Computed values

r²SCAN (our DFT code, relaxing) run on Ru (10-11) grain boundary with B at interstitial site 1 finished: mean segregation energy ΔE_seg per point defect = -1.15 eV, grain boundary energy = -0.8 J m-2, excess volume Vex = 0.521 Å, area-specific resistance = 0.5476 fΩ m²
the mean of r²SCAN and BEEF-vdW run on O on Pd(111) under +1.5% strain finished: O adsorption energy at 1/4 ML coverage = -1.47 eV, differential Ead of O (θ from 1/4 to 1/2 ML) = -0.755 eV, ΔE_ads(O, 1/2 → 1 ML) = 0.443 eV, adsorbate-induced work function change at 1/4 ML = 0.56 eV, surface-normal vibrational wavenumber of O at 1/4 ML = 427 cm⁻¹, surface–subsurface layer swap energy with adsorbed O = 0.00 eV/atom
PET-MAD (a learned potential, unrelaxed) run on Se substituting for Si in plane 1 of the amorphous Ti0.50(Si,Ge)0.50 contact interface with Si0.5Ge0.5 (site 6, 3 Ti and 3 Si neighbors, wide sample 2) finished: segregation energy with respect to a bulk site = -1.78 eV
PET-MAD (a learned potential) run on O2 on (110)-oriented tungsten with an oxygen adlayer of 1/4 monolayer finished: activation barrier for dissociation of O2 = 0.00 eV, O2 dissociative adsorption energy E_ads = -9.36 eV
DFT (r2SCAN) run on B in a void of the film (site 3, with 1 Ti and 3 Si as neighbours) at a contact of amorphous Ti0.50Si0.50 on Si, sample 1 finished: V_doped − V_undoped = 1.66 Å3, residual energy after dopant removal = 0.00045 eV, residual volume change after dopant removal (absolute value) = 0.035 Å3
PET-MAD (a learned potential) run on O-covered Mg–Au–Mg(0001) surface under a strain of -0.5% finished: O adsorption energy at 1/4 ML coverage = -5.47 eV, differential Ead of O (θ from 1/4 to 1/2 ML) = -5.65 eV, ΔE_ads(O, 1/2 → 1 ML) = -5.51 eV, surface-normal vibrational wavenumber of O at 1/4 ML = 287 cm⁻¹
r²SCAN (VASP, on a learned potential's structure, coarse mesh) run on a Σ5 twist (100) grain boundary in Cu finished: grain boundary energy = 0.908 J m-2
r²SCAN (our DFT code, free layers: 2, layers: 4) run on O2 on Rh_ML/Ru(0001) (θO = 1/2 ML) finished: activation barrier for dissociation of O2 = 0.35 eV, O2 dissociative adsorption energy E_ads = -1.60 eV, surface work function φ prior to O2 adsorption = 6.20 eV
PET-MAD (a learned potential, unrelaxed) run on substitutional In on Si site 1 (3 Ti and 4 Si neighbours) in plane 1 of the a-Ti0.50Si0.50/Si contact (wide sample 8) finished: segregation energy with respect to a bulk site = -0.361 eV
PET-MAD (a learned potential) run on a Σ5(310) grain boundary in Co, second form, with its roomy atom taken out, in a 2-fold cell finished: mean segregation energy ΔE_seg per point defect = -2.48 eV, grain boundary energy = 1.53 J m-2, excess volume Vex = 0.129 Å
PET-MAD (a learned potential) run on Al diffusion step along O-Si⁴⁺-O (site 9, θ(Si-O-Si) = 118°, 126°) in an amorphous SiO2 network with a VO defect finished: reaction energy of the hop = 2.10 eV, Em = 2.76 eV
r²SCAN (our DFT code, on a learned potential's structure, coarse mesh) run on B-doped Rh Σ13(510) GB (B_i at site 3 + B_Rh at the tight site) finished: mean segregation energy ΔE_seg per point defect = -1.01 eV
PET-MAD (a learned potential) run on O/Th(111) finished: O adsorption energy at 1/4 ML coverage = -6.39 eV, differential Ead of O (θ from 1/4 to 1/2 ML) = -6.53 eV, ΔE_ads(O, 1/2 → 1 ML) = -6.51 eV, surface-normal vibrational wavenumber of O at 1/4 ML = 356 cm⁻¹
a tunnelling model on r²SCAN (VASP, relaxed, force limit: 0.01) run on a-Ti0.50Si0.50/Si contact sample #7 with Si-site Se in the film (site #8, neighbors 8 × Ti, 1 × Si) finished: base-10 logarithm of the contact resistivity in Ω·cm² = -9.19
r²SCAN (our DFT code, on a learned potential's structure) run on a Σ13(510) grain boundary in Mo with S in hole 1 and O in hole 2, in a 2-fold cell finished: area-specific resistance = 0.8764 fΩ m²
r²SCAN (our DFT code, free layers: 2, k points: 12, layers: 4, vacuum ang: 18) run on O/Nb(110) finished: O adsorption energy at 1/4 ML coverage = -4.98 eV, adsorbate-induced work function change at 1/4 ML = -0.16 eV